r2SCAN gives Eu₃Pt₇B₂ [No. 166] an average atomic basin volume of europium from Bader analysis of 17.7 Å³, an average atomic basin volume of platinum from Bader analysis of 19.8 Å³ and an average atomic basin volume of boron from Bader analysis of 6.3 Å³.
r2SCAN predicts that CaAu₂GaGe [No. 129] has an average atomic basin volume of calcium from Bader analysis of 14.4 Å³, an average atomic basin volume of gold from Bader analysis of 25.8 Å³, an average atomic basin volume of gallium from Bader analysis of 16.6 Å³ and an average atomic basin volume of germanium from Bader analysis of 18.8 Å³.